{"compound": "AlY2ScO6", "space_group": "C2/m", "method": "DFT-HSE06", "mean distance from the Y site to its 5 nearest neighbours [Å]": 2.292}